Computed values

Crystal	Symmetry	Case	Method	Remark	Result
CaSi	Cmcm	0.2 at.% excess Ca	RPBE + dilute-defect thermodynamics	the same calculation in r2SCAN missed its lab check on diffusion in compounds	apparent activation energy for diffusion parallel to c by the Ca vacancy mechanism at 300 °C, formation and migration energies combined 3.57 eV; apparent activation energy for diffusion parallel to c by the Si vacancy mechanism at 300 °C, formation and migration energies combined 0.60 eV; Arrhenius activation energy of D_c for the Ca antisite-vacancy pair at 300 °C, including defect formation and migration 1.28 eV; effective activation energy for divacancy-mediated diffusion along the c axis at 300 °C (formation + migration) 3.07 eV; c-axis effective activation energy for diffusion mediated by Ca interstitials at 300 °C, E_f + E_m 3.59 eV
CaSi2	R-3m	0.2 at.% excess Ca	RPBE + dilute-defect thermodynamics	the same calculation in r2SCAN missed its lab check on diffusion in compounds; a lower path may exist	apparent activation energy for diffusion parallel to c by the Ca vacancy mechanism at 300 °C, formation and migration energies combined 7.12 eV; apparent activation energy for diffusion parallel to c by the Si vacancy mechanism at 300 °C, formation and migration energies combined 4.59 eV; effective activation energy for divacancy-mediated diffusion along the c axis at 300 °C (formation + migration) 5.26 eV; c-axis effective activation energy for diffusion mediated by Ca interstitials at 300 °C, E_f + E_m 4.53 eV